First-principles data

HfGeN2 (space group P4/mmm) by PET-MAD-S 1.6 (machine-learned potential) -> bulk modulus 216 GPa
CsCdP3O6 (space group R3) by PBEsol -> bulk modulus 40 GPa
PbSrSn2O6 (space group P4/mmm) by PBE -> bulk modulus 144 GPa
Zn4InScO7 (space group P63/mmc) by r2SCAN -> bulk modulus 154 GPa